DFT results

As2 O3 in Fdd2 by r2SCAN+rVV10 -> E_form -1.28 eV per atom [experiment: As2 O3 (monoclinic (claudetite), P21/c): formation enthalpy = -654.8 kJ/mol (298 K)]